According to PBEsol on r2SCAN geometries, the Os_Ta defect in tantalum (Im-3m) (remark: not checked against measurements) has a solution energy (against bulk Os) of -1.19 eV.